Computed values

When an O atom (bonded to 2 Ga and 1 Zn at 1.84 to 1.93 Å) in low-density amorphous InGaZnO$_4$ (5.24 g/cm³) (non-defective cell, melt-quench realization 5) is calculated with LAK on r²SCAN geometries (remark: such values missed their lab check; a learned potential made the glass), the C_Q(¹⁷O) is 5.10 MHz.